r2SCAN+rVV10 run on amorphous SiO2 with a surface OH density of 4.1 nm⁻², band of the twist of SiH2 bonded to I and O (one mode per cell) at the reacting site after the step O-H* + SiH2I2 → O-SiH2I* + HI, lateral cell size 1.5 nm² (remark: one small patch, and a learned potential made the glass; the product may have lower forms) finished: share of the assigned vibration in the band = 59 %